[binary-encounter-Bethe (BEB) theory on G0W0 levels//ωB97X-D3(BJ)] gaseous TiF4(CO), name: carbonyltetrafluorotitanium (remark: not checked against measurements): Maxwellian EII rate coefficient at kT_e = 2 eV = 2.4e-17 m³/s, Maxwellian EII rate coefficient at kT_e = 3 eV = 4.4e-16 m³/s, Maxwellian EII rate coefficient at kT_e = 5 eV = 5.3e-15 m³/s, Maxwellian EII rate coefficient at kT_e = 10 eV = 4.3e-14 m³/s
[binary-encounter-Bethe (BEB) theory on G0W0 levels//ωB97X-D3(BJ)] gaseous Co(CO)(NO)(PF3), name: carbonyl(nitrosyl)(trifluorophosphine)cobalt (remark: not checked against measurements; spin-contaminated): Maxwellian EII rate coefficient at kT_e = 2 eV = 4.1e-16 m³/s, Maxwellian EII rate coefficient at kT_e = 3 eV = 2.7e-15 m³/s, Maxwellian EII rate coefficient at kT_e = 5 eV = 1.6e-14 m³/s, Maxwellian EII rate coefficient at kT_e = 10 eV = 8.7e-14 m³/s
[binary-encounter-Bethe (BEB) theory on G0W0 levels//ωB97X-D3(BJ)] gaseous ZnH(NH2), name: amidohydridozinc (remark: not checked against measurements): Maxwellian EII rate coefficient at kT_e = 2 eV = 2.1e-16 m³/s, Maxwellian EII rate coefficient at kT_e = 3 eV = 1.5e-15 m³/s, Maxwellian EII rate coefficient at kT_e = 5 eV = 9e-15 m³/s, Maxwellian EII rate coefficient at kT_e = 10 eV = 4.4e-14 m³/s
[binary-encounter-Bethe (BEB) theory on G0W0 levels//ωB97X-D3(BJ)] gaseous SiCl(OEt), name: chloro(ethoxo)silicon (remark: not checked against measurements): Maxwellian EII rate coefficient at kT_e = 2 eV = 3.2e-16 m³/s, Maxwellian EII rate coefficient at kT_e = 3 eV = 2.7e-15 m³/s, Maxwellian EII rate coefficient at kT_e = 5 eV = 1.8e-14 m³/s, Maxwellian EII rate coefficient at kT_e = 10 eV = 9.7e-14 m³/s
[binary-encounter-Bethe (BEB) theory on G0W0 levels//ωB97X-D3(BJ)] gaseous Ir(MeCp)(C4H6), name: (butadiene)(methylcyclopentadienyl)iridium (remark: not checked against measurements): Maxwellian EII rate coefficient at kT_e = 2 eV = 2.2e-15 m³/s, Maxwellian EII rate coefficient at kT_e = 3 eV = 1.2e-14 m³/s, Maxwellian EII rate coefficient at kT_e = 5 eV = 6.2e-14 m³/s, Maxwellian EII rate coefficient at kT_e = 10 eV = 2.7e-13 m³/s
[binary-encounter-Bethe (BEB) theory on Hartree-Fock orbitals with an ωB97M-V threshold] gaseous GeF(hmds), name: (bis(trimethylsilyl)amido)fluorogermanium (remark: not checked against measurements): Maxwellian EII rate coefficient at kT_e = 2 eV = 5.4e-16 m³/s, Maxwellian EII rate coefficient at kT_e = 3 eV = 4.7e-15 m³/s, Maxwellian EII rate coefficient at kT_e = 5 eV = 3.4e-14 m³/s, Maxwellian EII rate coefficient at kT_e = 10 eV = 1.9e-13 m³/s
[binary-encounter-Bethe (BEB) theory on G0W0 levels//ωB97X-D3(BJ)] gaseous GaMe(OH)2, name: dihydroxo(methyl)gallium (remark: not checked against measurements): Maxwellian EII rate coefficient at kT_e = 2 eV = 1.4e-16 m³/s, Maxwellian EII rate coefficient at kT_e = 3 eV = 1.4e-15 m³/s, Maxwellian EII rate coefficient at kT_e = 5 eV = 1.1e-14 m³/s, Maxwellian EII rate coefficient at kT_e = 10 eV = 6.1e-14 m³/s
[binary-encounter-Bethe (BEB) theory on G0W0 levels//ωB97X-D3(BJ)] gaseous CoCp(CO)(CNMe), name: carbonyl(cyclopentadienyl)(methyl isocyanide)cobalt (remark: not checked against measurements): Maxwellian EII rate coefficient at kT_e = 2 eV = 1.5e-15 m³/s, Maxwellian EII rate coefficient at kT_e = 3 eV = 8.1e-15 m³/s, Maxwellian EII rate coefficient at kT_e = 5 eV = 4e-14 m³/s, Maxwellian EII rate coefficient at kT_e = 10 eV = 1.9e-13 m³/s
[binary-encounter-Bethe (BEB) theory on G0W0 levels//ωB97X-D3(BJ)] gaseous Bi(NMe2), name: (dimethylamido)bismuth (remark: not checked against measurements; a ground state's spin is unsure): Maxwellian EII rate coefficient at kT_e = 2 eV = 1.3e-15 m³/s, Maxwellian EII rate coefficient at kT_e = 3 eV = 6.9e-15 m³/s, Maxwellian EII rate coefficient at kT_e = 5 eV = 3.1e-14 m³/s, Maxwellian EII rate coefficient at kT_e = 10 eV = 1.2e-13 m³/s